Task: estimate the r2SCAN-D4/SMD//B3LYP-D4 result for the aqueous reaction of HF2⁻ and NH4⁺ with Si(NHSiH3)(NH2)2-NHSiH3 (a model cluster for Si3N4) that breaks the Si–N bond (associative mechanism, 3 additional explicit waters, preformed etchant complex at 1 mol/L) (remark: this method missed its lab check; in ωB97M-V/SMD it lies below a neighboring minimum, so is no barrier from that side).
Answer: ΔG‡ of TS4 (H transfer) measured from the separated reactants at 25 °C -35.1 kJ mol⁻¹

Q: What does ωB97M-V/SMD//B3LYP-D4 give for the cleavage of the Si–O bond by aqueous F⁻ in the SiF3-OSi(OH)3 cluster model of SiO2 (2 extra explicit H2O, [etchant] = 1 M, associative pathway) (remark: this method missed its lab check; in ωB97M-V/SMD it lies below a neighboring minimum, so is no barrier from that side)?
A: The relative Gibbs energy of TS4 (Si-O bond breaking, 25 °C, separated reactants set to zero) is -25.7 kJ mol⁻¹.